Crystal; Space group; Functional; Remark; E_f [eV atom⁻¹]
ordered In0.5Ga0.5AlO3; Cm; PBE+D3; doubtful: it includes the strain energy of another functional's geometry; -2.23